Formula, Functional, Remark, Result
CH3OH(a) → CH2OH(a) + H(a) on the Ru(0001) facet, harmonic transition-state theory on optB88-vdW//rev-vdW-DF2, the same calculation in rev-vdW-DF2 missed its lab check on barriers, "log10 of the forward rate constant in s⁻¹ (200 °C) 5.3; log10 of the forward rate constant in s⁻¹ (300 °C) 6.5; log10 of the forward rate constant in s⁻¹ (400 °C) 7.3; log10 of the backward rate constant in s⁻¹ (300 °C, per site at unit coverages) 5.6; log10 of the reaction probability per collision from the gas (300 °C) -3.1"
elementary step cyclo[CH(CH2CH3)CH2CH2CH2CH2CH2]* → cyclo[C(CH2CH3)CH2CH2CH2CH2CH2]* + H* on the Mo(111) surface, harmonic transition-state theory on r²SCAN+rVV10//rev-vdW-DF2, the same calculation in rev-vdW-DF2 missed its lab check on barriers, "log10 of the forward rate constant in s⁻¹ (200 °C) 8.0; log10 of the forward rate constant in s⁻¹ (300 °C) 8.8; log10 of the forward rate constant in s⁻¹ (400 °C) 9.3; log10 of the backward rate constant in s⁻¹ (300 °C, per site at unit coverages) 6.9; log10 of the reaction probability per collision from the gas (300 °C) -0.2"
the reaction CH2N* → CH2* + N* on Rh(111), harmonic transition-state theory on r²SCAN+rVV10//rev-vdW-DF2, the same calculation in rev-vdW-DF2 missed its lab check on barriers; the slab's lower magnetic state isn't used, "log10 of the forward rate constant in s⁻¹ (200 °C) -2.6; log10 of the forward rate constant in s⁻¹ (300 °C) 0.2; log10 of the forward rate constant in s⁻¹ (400 °C) 2.2; log10 of the backward rate constant in s⁻¹ (300 °C, per site at unit coverages) -2.0"
reaction Ti(N(CH3)2)2(Cp)* → Ti(N(CH3)2)2* + (Cp)* on Si-terminated C49-TiSi2(021) (axes a < c < b), harmonic transition-state theory on RPBE//rev-vdW-DF2, "only an estimate, as no saddle converged", "log10 of the forward rate constant in s⁻¹ (200 °C) 1.5; log10 of the forward rate constant in s⁻¹ (300 °C) 3.5; log10 of the forward rate constant in s⁻¹ (400 °C) 5.0; log10 of the backward rate constant in s⁻¹ (300 °C, per site at unit coverages) 1.3"